First-principles data

Si (Fd-3m), magnesium interstitial at the Lomer edge dislocation, Burgers vector 1/2⟨110⟩, line along ⟨110⟩, glide plane (001), core structure: 5/7 ring, one defect per 15.4 Å of line | r²SCAN (remark: not checked against measurements; the crystal between the cell's cores is strongly sheared) | charge transition level ε(+1/0) at the dislocation core, relative to the bulk VBM: 0.40 eV | Fermi level above the bulk VBM at which the defect in the bulk changes between charge states +2 and +1: 0.58 eV